{"compound": "Sc4NbV3Ir8Sb8", "space_group": "P-4", "method": "r2SCAN", "calculated density [g/cm3]": 10.30, "energy above the lowest-energy combination of other phases [meV per atom]": 1, "cohesion energy [eV per atom]": 5.58}
{"compound": "Si3O6At", "space_group": "#12", "method": "the Bethe-Salpeter equation (on r2SCAN's bands)", "S1 exciton binding energy (BSE) [eV]": 2.465, "energy of the first bright exciton relative to the lowest singlet exciton [meV]": 1901, "splitting between the lowest singlet and the first non-dark singlet [meV]": 222, "total oscillator strength of the first bright excitonic transition [per nm³]": 0.25, "oscillator strength of the first bright exciton along its strongest polarization direction [per nm³]": 0.7, "ΔEST [meV]": 593.0}
{"compound": "TcReB4", "space_group": "#51", "method": "r2SCAN", "calculated density [g/cm3]": 10.04, "energy above the lowest-energy combination of other phases [meV per atom]": -3, "cohesion energy [eV per atom]": 6.90, "density of states at the Fermi level [per eV per atom]": 0.20}
{"compound": "C6H8BN3", "space_group": "#9", "method": "r2SCAN+D4", "theoretical electronic band gap [eV]": 2.33}
{"compound": "TaTi2MgN4", "space_group": "#123", "method": "r2SCAN", "magnetic moment [μB/atom]": 0.00}
{"compound": "LiGe3As3", "space_group": "#160", "method": "r2SCAN+rVV10", "magnetic moment [μB/atom]": 0.00}
{"compound": "Mo2C8O2NCl4", "space_group": "P2/m", "method": "r2SCAN+rVV10", "remark": "the magnetic order is undecided", "maximum magnetic moment on an individual atom [μB]": 0.07, "saturation magnetic polarisation Js [T]": 0.01, "abs(P(EF)) [%]": 3, "energy by which FM order is favored over the best competing order [meV per magnetic atom]": 2}
{"compound": "CoIr2S4", "space_group": "Fd-3m", "method": "r2SCAN+rVV10", "calculated density [g/cm3]": 7.96, "energy above the lowest-energy combination of other phases [meV per atom]": 12, "cohesion energy [eV per atom]": 5.14}
{"compound": "Al3MnGd2", "space_group": "#194", "method": "r2SCAN", "rigidity modulus [GPa]": 63, "E-modulus [GPa]": 147}
{"compound": "CdZnAs4", "space_group": "F222", "system": "temperature: 300", "method": "r2SCAN+rVV10", "largest principal value of the r2SCAN BTE lattice thermal conductivity tensor at 300 K [W/m·K]": 4.79, "Tr(κL)/3 of the isotopically pure material at 300 K (BTE, r2SCAN functional) [W/m·K]": 3.78, "proportion of heat-carrying phonon scattering due to four-phonon interactions in an r2SCAN BTE calculation at 300 K [%]": 8.5, "κ-weighted median phonon MFP (r2SCAN, BTE, 300 K) [nm]": 63.1, "aa component of the lattice thermal conductivity tensor at 300 K (BTE with r2SCAN force constants) [W/m·K]": 3.06, "lattice contribution to the thermal conductivity along b at 300 K (Boltzmann transport, r2SCAN meta-GGA) [W/m·K]": 3.42}
{"compound": "Ru2YHoB4", "space_group": "#38", "method": "anisotropic Eliashberg theory in r2SCAN", "superconducting transition temperature from anisotropic Eliashberg theory with the r2SCAN functional [K]": 14.2}
{"compound": "RhPTe", "space_group": "#198", "method": "r2SCAN", "average volume per atom [Å³/atom]": 18.6}
{"compound": "dysprosium orthogallate", "space_group": "#160", "method": "r2SCAN", "remark": "4f moments left out", "magnetic moment [μB/atom]": 0.00}
{"compound": "AlC6As", "space_group": "P63mc", "method": "TASK", "theoretical direct–fundamental bandgap difference (TASK) [eV]": 0.00}
{"compound": "AlHgSbTe", "space_group": "#25", "method": "r2SCAN", "calculated density [g/cm3]": 6.14, "energy above the lowest-energy combination of other phases [meV per atom]": 55, "cohesion energy [eV per atom]": 2.43}
{"compound": "ErLi2NaO3 (32-1) surface", "space_group": "#14", "method": "r2SCAN", "surface formation energy [J m⁻²]": 0.93}
{"compound": "Al2SmC2", "space_group": "#164", "method": "r2SCAN", "calculated density [g/cm3]": 5.71, "energy above the lowest-energy combination of other phases [meV per atom]": -9, "density of states at the Fermi level [per eV per atom]": 0.21}
{"compound": "Nb3LaO6", "space_group": "#189", "system": "temperature: 300", "method": "Boltzmann equation in PET-MAD, on a structure that the potential relaxed and DFT didn't", "ratio of coherences' conductivity κC to total lattice thermal conductivity at 300 K (Boltzmann equation, machine-learned force field) [%]": 0.70, "τ_4ph⁻¹/τ_tot⁻¹ for heat-carrying phonons at T = 300 K (machine-learned potential, Boltzmann equation) [%]": 3.2, "κ-weighted median phonon MFP (MLIP, BTE, 300 K) [nm]": 42.1, "κph(300 K) along a from Boltzmann transport with a machine-learned force field [W/m·K]": 31.74, "κL along b at 300 K (BTE, MLIP) [W/m·K]": 31.74, "phonon thermal conductivity along the c axis at 300 K from the BTE with an ML potential [W/m·K]": 11.93}
{"compound": "SrMnC2O6", "space_group": "#163", "method": "r2SCAN+U", "remark": "without LO-TO splitting", "maximum zone-center phonon frequency (no LO-TO splitting) [cm^-1]": 1430}
{"compound": "W3Ta2Si10", "space_group": "#139", "method": "optB88-vdW", "formation energy per atom [eV per atom]": -0.22}
{"compound": "Al5Mg", "space_group": "#63", "method": "r2SCAN, from the optical spectrum", "plasma frequency ωp of the free electrons [eV]": 8.69}
{"compound": "IrSbSe", "space_group": "Pmn21", "method": "r2SCAN", "calculated density [g/cm3]": 10.39, "energy above the lowest-energy combination of other phases [meV per atom]": 19, "cohesion energy [eV per atom]": 4.59, "measured": "IrSbSe (pyrite type, P213): density 11.04 g/cm³ (298 K, ordered, X-ray density)"}
{"compound": "Cu2BaO4", "space_group": "#65", "system": "temperature: 300", "method": "Boltzmann equation in the hybrid HSE06", "orientationally averaged κph at T = 300 K from the BTE with HSE06 force constants [W/m·K]": 13.44, "smallest eigenvalue of κ_lat (HSE06, phonon BTE, T = 300 K) [W/m·K]": 3.76, "max/min LTC anisotropy at 300 K (DFT-HSE06 + BTE)": 8.36, "HSE06-BTE average phonon linewidth normalized by frequency at 300 K [%]": 1.46, "κC/(κP + κC) at 300 K (phonon BTE, HSE06) [%]": 1.90}
{"compound": "Zn2AuAlTe4", "space_group": "Pmn21", "system": "temperature: 300", "method": "Boltzmann equation in r2SCAN+rVV10", "BTE-calculated mean phonon thermal conductivity κph at 300 K using the r²SCAN functional [W/m·K]": 1.24, "r2SCAN BTE phonon thermal conductivity κph in the direction of poorest heat conduction at 300 K [W/m·K]": 1.03, "κL,max/κL,min at 300 K (r2SCAN, BTE)": 1.34, "mean relative phonon linewidth at 300 K (BTE, r2SCAN) [%]": 3.23, "off-diagonal share of the lattice thermal conductivity at 300 K from r2SCAN Boltzmann transport [%]": 8.42}